Simulation summary

At the WC level, a neutral N interstitial in LiBC5 [Amm2] (28-atom cell) shows an electronic density of states near the Fermi level (within about 0.4 eV) of 0.108 states/eV per atom.
At the RPBE level, ZrCuSiAs [P4/nmm, No. 129] shows an electronic density of states near the Fermi level (within about 0.4 eV) of 0.204 states/eV per atom.
According to GGA-PBEsol, Cd-site Mn in NaCdO₂ [R-3m, No. 166] (dopant: Mn, 14.3%) has an electronic density of states near the Fermi level (within about 0.4 eV) of 0.538 states/eV per atom, an electron spin polarization in an energy window around EF of -61.65 %, a total spin moment per cell of 2.002 Bohr magnetons and a max. atomic spin moment ms of 1.847 Bohr magnetons.
At the r²SCAN level, TaNb₁₄C₆N₉ [Cm, No. 8] shows an electronic density of states near the Fermi level (within about 0.4 eV) of 0.430 states/eV per atom.
According to GGA-PBEsol, Si-site Al (next to 2 Si, 4 Ti and 2 Zr) in ZrTi₃Si₈ [Amm2, No. 38] (1 out of 24) has an electronic density of states near the Fermi level (within about 0.4 eV) of 0.276 states/eV per atom.
According to GGA-PBEsol, Si-site As (next to 5 Si and 5 Ti) in HfTi₃Si₈ [C222, No. 21] (1 out of 24) has an electronic density of states near the Fermi level (within about 0.4 eV) of 0.340 states/eV per atom.
According to r²SCAN, a neutral C vacancy (site 3 of 3) in Si₅C₃Ge₂ [Cm, No. 8] (30 atoms/cell) has an electronic density of states near the Fermi level (within about 0.4 eV) of 0.186 states/eV per atom.
According to rev-vdW-DF2, Se-site As (site 5 of 5) in Pt₃SSe₅ [Cm, No. 8] (1 out of 15) has an electronic density of states near the Fermi level (within about 0.4 eV) of 0.255 states/eV per atom.
At the r²SCAN level, neutral antisite Al on the Ti sublattice in TiAlC₂ [R-3m, No. 166] (28 atoms/cell) shows an electronic density of states near the Fermi level (within about 0.4 eV) of 0.419 states/eV per atom.
According to optB86b-vdW, a neutral Hf vacancy in Ti₃HfCN₃ [R3m, No. 160] (32-atom simulation cell, +4.5% equibiaxial strain parallel to (0001)) has an electronic density of states near the Fermi level (within about 0.4 eV) of 0.325 states/eV per atom.
At the GGA-PBEsol level, TaWSi₂C₄ [P3m1, No. 156] shows an electronic density of states near the Fermi level (within about 0.4 eV) of 0.374 states/eV per atom.
At the r²SCAN level, Sn-site In in Ti₂Sn [P6₃/mmc, No. 194] (dopant: In, 25%) shows an electronic density of states near the Fermi level (within about 0.4 eV) of 0.772 states/eV per atom.
At the PBE+D3(BJ) level, neutral antisite Te on the Mo sublattice in ZrMoS₃Te [P3m1, No. 156] (24 atoms/cell) (remark: doubtful: the average over energy may be far from the value at the Fermi level itself, and can even change the other way) shows an electronic density of states near the Fermi level (within about 0.4 eV) of 0.568 states/eV per atom.
At the r²SCAN level, a neutral Si vacancy (next to 2 Mo, 5 Si, 2 V and 1 W) in VWMo2Si8 [I-4m2] (24-atom cell) shows an electronic density of states near the Fermi level (within about 0.4 eV) of 0.430 states/eV per atom.
At the LDA level, MnFe₃ [Pm-3m, No. 221] (remark: doubtful) shows an electronic density of states near the Fermi level (within about 0.4 eV) of 1.522 states/eV per atom, a Hill-averaged shear modulus GH of 180.6 GPa, an E_Hill of 460.9 GPa, a highest Γ-point phonon frequency of the simulation cell of 208.8 cm^-1, a ΔH_mix from the Fm-3m end members Fe and Mn of -23.50 meV atom⁻¹ and a Poisson's ratio (Voigt–Reuss–Hill average) of 0.276.
At the GGA-PBEsol level, Au-site Cd (site 3 of 3) in Cu₄InAu₃Sn₄ [P4mm, No. 99] (1 out of 6) shows an electronic density of states near the Fermi level (within about 0.4 eV) of 0.335 states/eV per atom.
At the LDA level, Ta₅NbN₃ [Cm, No. 8] shows an electronic density of states near the Fermi level (within about 0.4 eV) of 0.375 states/eV per atom.
At the rev-vdW-DF2 level, TiSn₂SSe₅ [Cm, No. 8] shows an electronic density of states near the Fermi level (within about 0.4 eV) of 0.326 states/eV per atom.
According to BLYP, a neutral Li vacancy (site 1 of 2) in LiAg [P3m1] (36-atom cell) has an electronic density of states near the Fermi level (within about 0.4 eV) of 0.318 states/eV per atom.
At the r2SCAN+SOC level, Th₃Al₂ [P4/mbm, No. 127] shows an electronic density of states near the Fermi level (within about 0.4 eV) of 1.012 states/eV per atom.
At the LDA level, cubic Ti₂C shows an electronic density of states near the Fermi level (within about 0.4 eV) of 0.524 states/eV per atom.
At the GFN1-xTB (tight binding) level, GeCSi6 [R3] shows an electronic density of states near the Fermi level (within about 0.4 eV) of 0.269 states/eV per atom.
According to WC, a neutral Ru vacancy in orthorhombic RuB₂ (24 atoms/cell) has an electronic density of states near the Fermi level (within about 0.4 eV) of 0.269 states/eV per atom.
According to r2SCAN+rVV10, Fe-site Zn in LaFeSi [P4/nmm, No. 129] (1 out of 8) has an electronic density of states near the Fermi level (within about 0.4 eV) of 0.685 states/eV per atom.